With r2SCAN+D3(BJ), we obtain for the point defect V$_\text{Ta}^{×}$ in TaWS$_4$ (R3m) (calculated in a cell of 24 atoms) an average outward breathing displacement of the defect's nearest neighbours of 0.035 Å and a largest displacement of a host atom of 0.079 Å.
Calculations on the point defect Cr$_\text{V}^{×}$ (8-fold site) in V$_4$W$_3$Cr (P4/mmm) (calculated in a cell of 32 atoms) with r2SCAN meta-GGA yield an average outward breathing displacement of the defect's nearest neighbours of -0.016 Å and a largest displacement of a host atom of 0.017 Å.
Calculations on the point defect V$_\text{Mg}^{×}$ (site 3 of 3) in SrMg$_5$Y$_4$ (P4/mmm) (calculated in a cell of 40 atoms) with r2SCAN meta-GGA yield an average outward breathing displacement of the defect's nearest neighbours of -0.032 Å and a largest displacement of a host atom of 0.120 Å.
With DFT (PBEsol), we obtain for a neutral Sn-on-Ge antisite (next to 1 Ge and 3 Sn) in Sn7Ge5Si4 (P1) (32-atom cell) an average outward breathing displacement of the defect's nearest neighbours of 0.122 Å and a largest displacement of a host atom of 0.276 Å.